DFT results

1. Sr16V12O39 (P1), element: V: PBEsol+U+V (U and V by linear response) highest PBEsol+U+V on-site magnetic moment 1.45 μB
2. CaO10P2V2 (Fdd2, #43), element: V: PBEsol+U+V (U and V by linear response) highest PBEsol+U+V on-site magnetic moment 0.75 μB
3. CrNiO8Pr2Sr2 (Amm2, #38), element: Cr: PBEsol+U+V (U and V by linear response) (remark: 4f moments left out) highest PBEsol+U+V on-site magnetic moment 1.77 μB
4. V3MoO6 (vanadium molybdenum oxide) (R3, #146), element: Mo: PBEsol+U+V (U and V by linear response) highest PBEsol+U+V on-site magnetic moment 1.65 μB
5. In3VO6 (indium vanadium oxide) (R-3, #148), element: V: PBEsol+U+V (U and V by linear response) highest PBEsol+U+V on-site magnetic moment 1.59 μB
6. LiV4O10 (P-1), element: V: PBEsol+U+V (U and V by linear response) highest PBEsol+U+V on-site magnetic moment 0.68 μB
7. Sr3Cu2O5 (Immm), element: Cu: PBEsol+U+V (U and V by linear response) highest PBEsol+U+V on-site magnetic moment 0.59 μB
8. Li2FeAlO4 (lithium iron aluminum oxide) (C2221, #20), element: Fe: PBEsol+U+V (U and V by linear response) highest PBEsol+U+V on-site magnetic moment 3.70 μB